First-principles data

| compound | symmetry | system | method | remark | result |
|---|---|---|---|---|---|
| Cu2InGaO4 | P-3m1 | - | GGA-PBE | - | frequency of the lowest Γ-point optical mode (negative values denote imaginary frequencies) 44.01 cm⁻¹ |
| Ge1 O12 Si1 Sn2 Zn4 | R3 | - | RPBE | doubtful: it includes the strain energy of another functional's geometry | formation enthalpy -1.4 eV per atom |
| rubidium aluminate | Pna2_1 | -1% biaxial strain in the (001) plane | SevenNet-l3i5+D3(BJ) (machine-learned potential) | doubtful | energy relative to the unstrained structure 1.844 meV per atom; average of the two in-plane principal stresses (tension taken as positive) -1.899 GPa |
| S5 Se1 Sn3 | P3m1 | -1% uniaxial strain along [11-20] | PBE+D3(BJ) | - | effective mass of electrons 0.37 m0 |